LAK on r²SCAN geometries run on amorphous indium-zinc oxide (2:1 In:Zn), O atom (bonded to 3 In and 1 Zn at 2.05 to 2.34 Å), defect-free, melt-quenched sample 8 (remark: such values missed their lab check; a learned potential made the glass) finished: NQCC C_Q for ¹⁷O = -3.30 MHz
HSE06 on r²SCAN geometries run on amorphous oxide with a metal composition of In:Ga:Zn = 2:3:1, O atom (bonded to 1 In and 2 Ga; 3.69 Å from the defect) at interstitial H (charge +1; as a hydroxyl; nearest metals Ga at 2.4 Å, Ga at 2.7 Å, Ga at 2.7 Å, Ga at 3.4 Å and In at 3.5 Å) (remark: such values missed their lab check; a learned potential made the glass; the sign means little, as η is near 1) finished: NQCC C_Q for ¹⁷O = 4.50 MHz
LAK on r²SCAN geometries run on amorphous gallium-zinc oxide (1:5 Ga:Zn), O atom (bonded to 4 Zn at 1.87 to 2.16 Å), defect-free, melt-quenched sample 5 (remark: such values missed their lab check; a learned potential made the glass) finished: NQCC C_Q for ¹⁷O = 2.28 MHz
DFT (r2SCAN) run on amorphous oxide with a metal composition of In:Ga:Zn = 3:1:2, O atom (bonded to 3 In and 1 Zn; 3.11 Å from the defect) at an O vacancy with one H 4.0 Å away (charge -1; as H on metal; the missing O was bonded to 2 In and 2 Zn; the metals nearest to the vacant site are In at 1.3 Å, In at 1.7 Å, In at 2.8 Å, Zn at 3.8 Å and Ga at 3.8 Å) (remark: such values missed their lab check; a learned potential made the glass; metals trap two of the electrons, and in HSE06 such forms are almost never as stable as charge +1; the sign means little, as η is near 1) finished: NQCC C_Q for ¹⁷O = 1.73 MHz, electric field gradient asymmetry parameter = 0.95
LAK on r²SCAN geometries run on amorphous oxide with a metal composition of In:Ga:Zn = 1:2:1, O atom (bonded to 1 In, 1 Ga and 1 Zn at 1.84 to 2.08 Å), defect-free, melt-quenched sample 7 (remark: such values missed their lab check; a learned potential made the glass) finished: NQCC C_Q for ¹⁷O = 3.65 MHz
HSE06 on r²SCAN geometries run on amorphous gallium-zinc oxide (2:1 Ga:Zn), O atom (bonded to 1 Ga and 2 Zn; 2.84 Å from the defect) at interstitial H (charge -1; as H on metal; nearest metals Zn at 1.6 Å, Zn at 1.7 Å, Zn at 2.8 Å, Ga at 3.0 Å and Zn at 3.1 Å) (remark: such values missed their lab check; a learned potential made the glass; usually not the lowest form at this charge) finished: NQCC C_Q for ¹⁷O = 4.48 MHz
LAK on r²SCAN geometries run on InGaZnO4 (amorphous, low density, 4.75 g/cm³), O atom (bonded to 1 Ga and 2 Zn; 2.67 Å from the defect) at an O vacancy holding two H (charge 0; as two H on metals; the missing O was bonded to 1 In and 3 Zn; nearest metals Zn at 1.8 Å, In at 1.9 Å, Zn at 2.0 Å, Zn at 3.2 Å and Zn at 3.2 Å) (remark: such values missed their lab check; a learned potential made the glass; includes a lasting rearrangement of the glass) finished: NQCC C_Q for ¹⁷O = 4.92 MHz
HSE06 on r²SCAN geometries run on amorphous oxide with a metal composition of In:Ga:Zn = 1:1:2, O atom (bonded to 2 In and 2 Zn; 3.05 Å from the defect) at an O vacancy holding two H (charge +2; as one H on metal and a hydroxyl; the missing O was bonded to 1 In, 1 Ga and 2 Zn; nearest metals Zn at 2.0 Å, Zn at 2.0 Å, In at 2.2 Å, Ga at 2.4 Å and Zn at 3.4 Å) (remark: such values missed their lab check; a learned potential made the glass) finished: NQCC C_Q for ¹⁷O = -2.86 MHz
LAK on r²SCAN geometries run on amorphous gallium-zinc oxide (1:2 Ga:Zn), O atom (bonded to 2 Ga and 1 Zn; to 2 Ga and 2 Zn without the defect; 2.67 Å from the defect) at interstitial H (charge +1; as a hydroxyl; nearest metals Zn at 2.3 Å, Zn at 2.4 Å, Ga at 2.5 Å, Zn at 2.5 Å and Zn at 2.5 Å) (remark: such values missed their lab check; a learned potential made the glass) finished: NQCC C_Q for ¹⁷O = 4.52 MHz
DFT (r2SCAN) run on amorphous indium-zinc oxide (1:5 In:Zn), O atom (bonded to 1 In and 3 Zn; 3.43 Å from the defect) at interstitial H (charge +1; as a hydroxyl; nearest metals Zn at 2.4 Å, Zn at 2.5 Å, Zn at 2.5 Å, Zn at 2.6 Å and Zn at 2.6 Å) (remark: such values missed their lab check; a learned potential made the glass; includes a lasting rearrangement of the glass) finished: NQCC C_Q for ¹⁷O = 2.08 MHz, electric field gradient asymmetry parameter = 0.89
LAK on r²SCAN geometries run on amorphous Ga2O3, O atom (bonded to 3 Ga; 3.39 Å from the defect) at an O vacancy holding one H (charge -1; as H on metal; the missing O was bonded to 3 Ga; nearest metals Ga at 1.4 Å, Ga at 1.7 Å, Ga at 2.1 Å, Ga at 3.1 Å and Ga at 3.5 Å) (remark: such values missed their lab check; a learned potential made the glass; metals trap two of the electrons) finished: NQCC C_Q for ¹⁷O = 3.53 MHz
r²SCAN with semicore states run on amorphous In-Ga oxide (In:Ga = 1:5), O atom (bonded to 1 In and 2 Ga at 1.91 to 2.13 Å), defect-free, quenched sample 8 (remark: such values missed their lab check; a learned potential made the glass) finished: NQCC C_Q for ¹⁷O = 6.76 MHz
LAK on r²SCAN geometries run on amorphous indium-gallium oxide (1:2 In:Ga), O atom (bonded to 1 In and 3 Ga at 1.88 to 2.39 Å), defect-free, melt-quenched sample 3 (remark: such values missed their lab check; a learned potential made the glass) finished: NQCC C_Q for ¹⁷O = 2.48 MHz
LAK on r²SCAN geometries run on amorphous-phase In2O3, O atom (bonded to 4 In; 2.30 Å from the defect) at an O vacancy (charge +2; the missing O was bonded to 4 In; nearest metals In at 2.1 Å, In at 2.1 Å, In at 2.6 Å, In at 3.0 Å and In at 3.5 Å) (remark: such values missed their lab check; a learned potential made the glass) finished: NQCC C_Q for ¹⁷O = 2.87 MHz
LAK on r²SCAN geometries run on amorphous Ga-Zn oxide (Ga:Zn = 5:1), O atom (bonded to 3 Ga at 1.88 to 1.92 Å), defect-free, quenched sample 6 (remark: such values missed their lab check; a learned potential made the glass) finished: NQCC C_Q for ¹⁷O = 6.17 MHz
DFT (r2SCAN) run on amorphous gallium-zinc oxide (1:1 Ga:Zn), O atom (bonded to 1 Ga and 3 Zn; 3.74 Å from the defect) at interstitial H (charge -1; as a hydroxyl; nearest metals Zn at 2.4 Å, Zn at 2.5 Å, Ga at 2.6 Å, Ga at 2.7 Å and Zn at 2.7 Å) (remark: such values missed their lab check; a learned potential made the glass; metals trap two of the electrons; includes a lasting rearrangement of the glass; the sign means little, as η is near 1) finished: NQCC C_Q for ¹⁷O = 2.48 MHz, electric field gradient asymmetry parameter = 0.94